Computed values

Formula, Space group, Theory, Lowest optical phonon at the zone centre (negative if imaginary) [cm⁻¹]
Pd8B3C, P422, hybrid DFT (HSE06), -195.8